formula, space group, functional, atomic volume [Å3/atom]
CuTl₂PS₄, "C2, no. 5", r2SCAN, 24.8